Computed values

DFT-HSE06 run on monoclinic hafnium oxide, niobium-barium pair (Nb_Hf–Ba_Hf), charge 0, spin 1/2, about C1 symmetry, nucleus: Hf with 7 O at 2.00 to 2.77 Å, 2.77 Å from the atom with the most spin (remark: this charge is never the stable one; the isotropic part lacks core polarization) finished: Hf-177 isotropic HFCC = -14.9 MHz, ¹⁷⁷Hf dipolar HFC A_dip (A∥ = A_iso + 2A_dip) = 0.33 MHz